Simulation summary

crystal; space group; system; theory; remark; result
the reaction Ni(CH2CHCH2)2(g) → Ni(s) + 4/3 CH3CHCH2(g) + C2H2(g); -; -; CCSD(T) with measured sublimation enthalpies; -; reaction enthalpy at 298 K 0.86 eV
amorphous In-Ga-O with In:Ga = 3:1; -; "In atom (bonded to 6 O; 3.20 Å from the defect) at interstitial H (charge +1; as a hydroxyl; nearest metals Ga at 2.2 Å, In at 2.6 Å, In at 3.0 Å, Ga at 3.1 Å and In at 3.2 Å)"; HSE06 on r²SCAN geometries; "such values missed their lab check, which had only other elements; a learned potential made the glass"; quadrupole coupling C_Q of ¹¹⁵In 194 MHz
ZB ZnS(110) at a coverage of 1 H₂S per top-layer Zn (2/3 as H₂S*, 1/3 as SH* + H*); -; band of the S-H stretch of hydrogen-bonded SH2 bonded to Zn (one mode per cell) at the reacting site before the step S-H* + SiMe3(NMe2) → S-SiMe3* + HNMe2, 1.2 nm² cell; DFT (PBEsol); not checked against measurements; infrared intensity (per cell, field normal to the surface) 40 km/mol
Mo3Al; Pm-3n; free-standing 0.61 nm thick (110) film, 7 atomic layers, both faces Mo-terminated and cut 0.87 Å above the next Al layer; PBEsol on rescaled r²SCAN geometries; functionals differ widely on its moments; density of states at the Fermi level 1.33 states/(eV atom)
reaction Cu(P(CH3)3)(Cp)* → Cu(Cp)* + P(CH3)3* on Al-terminated θ-CuAl2(001) precovered with 15.9 Al per nm²; -; 1.83 nm² cell; harmonic transition-state theory on RPBE//rev-vdW-DF2; may be too fast, as any rise to the separated fragments isn't counted; log10 of the reaction probability per collision from the gas (300 °C) -4.9
diamond-cubic Ge; Fd-3m; N on Ge's site next to Sn on Ge's site, in its lowest form at each charge; r2SCAN meta-GGA; -; "transition level above valence band (0/-1) 0.31 eV; pressure coefficient of the transition level's height above the valence band (0/-1) 15 meV/GPa; pressure coefficient of the transition level's depth below the conduction band (0/-1) 31 meV/GPa"
Co(iPr-amd)2 adsorbed on Co/Si-terminated CoSi(100) precovered with 14.1 Si per nm²; -; 1.56 nm² cell, iPr-amd: N,N'-diisopropylacetamidinate; optB88-vdW//rev-vdW-DF2; "the same calculation in rev-vdW-DF2 missed its lab check on clean surfaces; close to its periodic image, so may depend on the cell's size; the clean surface was searched harder than the layer; it binds differently on the clean surface"; change in adsorption energy from the clean surface (positive if weaker) 1.86 eV
added Rh atom in a-MgAl₂O₄; -; charge +3, Fermi level at mid-gap, mean over cells' lowest sites; r2SCAN meta-GGA; "not checked against measurements; a learned potential made the glass"; "solution energy (against bulk Rh) 5.06 eV; solution energy (against a free Rh atom) -0.34 eV"
W; Pm-3n; dissolved Rh; PBEsol on r²SCAN geometries; the same calculation in r2SCAN missed its lab check on differences between solutes; equilibrium activation energy of diffusion by vacancies, from its most stable site 6.72 eV
zinc-blende GaP; F-43m; interstitial Ga, net spin 1 μB at charge +2 and 0 μB at charge +1, in a metastable form at charge +1; HISS; such values missed their lab check; "emission width at 0 K (electron capture at charge +2) 0.16 eV; emission width at 0 K (hole capture at charge +1) 0.17 eV"
HfSiO₄; I4₁/amd; substitutional Cu on the Hf site (CuHf), charge +1, spin 2, about C1 symmetry, nucleus: O with 1 Si at 1.63 Å, 1 Cu at 1.97 Å and 1 Hf at 2.28 Å, 1.97 Å from the atom with the most spin; HSE06 hybrid DFT; a lower, rearranged state exists; "isotropic ¹⁷O hyperfine coupling a -17.6 MHz; axial ¹⁷O hyperfine coupling b (A∥ = a + 2b) -5.22 MHz; net spin on the atom (in its Voronoi cell) 0.127 electrons; net s spin on the atom (in its PAW sphere) 0.009 electrons; net p spin on the atom (in its PAW sphere) 0.111 electrons"
amorphous SiO₂ bearing 2.1 trimethylsiloxy groups and 2.1 OH groups per nm²; -; etch step (*O)3Si(OH) + HF(g) + NH3(g) → (*O)2SiF(OH) + *OH + NH3(g) (HF breaking the Si-O back bond, with NH3 as the proton's relay), at the Si that starts bonded to O at 1.60, O at 1.61, O at 1.62 and O at 1.65 Å, whose 1.61 Å bond breaks, 1.45 nm² cell; transition-state theory on HSE06-D3(BJ)//r²SCAN+rVV10; "r2SCAN+rVV10 missed its lab check on barriers; a lower path may exist; a proton is already shared or passed in the adsorbed state; one patch of a glass that a learned potential made; one site of one small amorphous model; the products lie above the transition state"; "log10 of the rate constant of crossing the barrier in s⁻¹ (from the adsorbed state, 25 °C) -15.1; log10 of the rate constant of crossing the barrier in s⁻¹ (from the adsorbed state, 250 °C) -2.8; log10 of the rate constant of crossing the barrier in s⁻¹ (from the adsorbed state, 600 °C) 3.8"
(100) surface of Si₀.₅Ge₀.₅ whose dimers each carry OH on silicon and H on germanium, on alternate sides of the row; -; etch step (*GeH)(*Si)2Si(OH) + H2O(g) + H2O(g) → (*Si)2Si(OH)2 + *GeH2 + H2O(g) (H2O breaking the Si-Ge dimer bond, with a second H2O as the proton's relay), at the Si that starts bonded to O at 1.66, Si at 2.35, Si at 2.36 and Ge at 2.47 Å, whose 2.47 Å bond breaks, 1.22 nm² cell; transition-state theory on HSE06-D3(BJ)//r²SCAN+rVV10; "r2SCAN+rVV10 missed its lab check on barriers; one random arrangement of the alloy"; "log10 of the rate constant of crossing the barrier in s⁻¹ (from the adsorbed state, 25 °C) -8.0; log10 of the rate constant of crossing the barrier in s⁻¹ (from the adsorbed state, 250 °C) 0.1; log10 of the rate constant of crossing the barrier in s⁻¹ (from the adsorbed state, 600 °C) 4.3"
O vacancy in the vicinity of the a-SiO₂/a-La₂O₃ interface; -; 6.1 Å into the amorphous La2O3 from interface 1, total charge +2, reaction: H in the O vacancy + H on a nearby anion → the vacancy + H2; HISS; "one path at one site in one model; not checked against measurements"; forward barrier 1.36 eV
GaAs; -; pair made of an As-on-Ga antisite and substitutional O on the As site (AsGa–OAs), charge 0, spin 1/2, about C3v symmetry, nucleus: As with 3 As at 2.49 Å, part of the defect and with the most spin; PBEsol on HSE06 geometries; "this charge is never the stable one; the cell is far too small for this state; the isotropic part lacks core polarization; in a test radical the isotropic part was over 25% off the all-electron value"; "isotropic ⁷⁵As hyperfine coupling a 479 MHz; axial ⁷⁵As hyperfine coupling b (A∥ = a + 2b) 13.5 MHz"
baddeleyite-type HfO₂; -; pair made of substitutional Al on the Hf site and the Cu interstitial (Al_Hf–Cuᵢ), charge +1, spin 1/2, about C1 symmetry, nucleus: O with 1 Al at 1.92 Å, 1 Cu at 1.95 Å and 2 Hf at 2.17 to 2.22 Å, 1.95 Å from the atom with the most spin; r²SCAN on HSE06 geometries; -; "quadrupole coupling eQVzz/h of ¹⁷O 3.49 MHz; net spin on the atom (in its Voronoi cell) 0.098 electrons"